crystal & space group & theory & result \\
\hline
ordered Ta$_{0.5}$Nb$_{0.5}$C & P4/mmm & DFT (PBEsol) & a 3.148 Å; c-axis length 4.434 Å; ρ$_{calc}$ 11.26 g/cm^3; avg. NN distance r$_{NN}$ 2.217 Å \\
Fe$_2$CoPd & P$\bar{6}$m2 & DFT (PBE) & intraband plasma frequency ω$_p$ (E ∥ c) 4.554 eV; direction-averaged resistivity scaling figure of merit (ρ$_{0λ}$) 7.484 10⁻¹⁶ Ω m²; basal-plane ρλ 6.114 10⁻¹⁶ Ω m²; product of resistivity and electron mean free path along the c direction 13.56 10⁻¹⁶ Ω m² \\